DFT results

An N atom (in H6NSi2; bonded to 2 Si, and to Zr of the surface) of reacted trisilylamine (split into SiH3 (on O) and H6NSi2 (on Zr)) on bare monoclinic ZrO2(-111) (coverage 0.75 per nm²) was studied in HSE06 ΔSCF on r2SCAN+rVV10 geometries (remark: its lab check passed, but had no case like this; other products may be lower), where its BE(N 1s) relative to E_vac of the surface prior to adsorption (single-line experimental calibration) equals 401.74 eV.
atomic N adsorbed on amorphous Si3N4 with 4.3 NH2 and 4.3 NH per nm² (coverage of 0.86 × 10¹⁴ cm⁻²) was studied in HSE06-D3//r2SCAN+rVV10 (remark: not checked against measurements; one small patch, and a learned potential made the glass; the surface is metastable, as it has a lower form; a bond of the surface opens), where its adsorption energy E_ads (negative = exothermic) equals -3.12 eV and its energy of adsorption from half an isolated N₂ molecule equals 1.79 eV.
gaseous BMe2⁺ (singlet, cation of: dimethylboron) was studied in ωB97X-D3(BJ), where its net Hirshfeld charge on the B atom equals 0.52 e and its Hirshfeld group charge of each methyl ligand equals 0.24 e.
Within r2SCAN+rVV10, the reaction Mo(cht)(CO)3 → Mo(cht)(CO)2* + CO* (Mo(cht)(CO)3 = tricarbonyl(cycloheptatriene)molybdenum) at a full inhibitor layer of bis(dimethylamino)dimethylsilane (bound by SiMe2(NMe2)2 → SiC6H17N2* + ½ H2; 2.0 per nm²) on bare Mo(110) (1.54 nm² cell) (remark: the inhibitors move aside, over an unknown barrier) is found to have a q_Bader of the reacting C atom at the transition state of -0.06 e.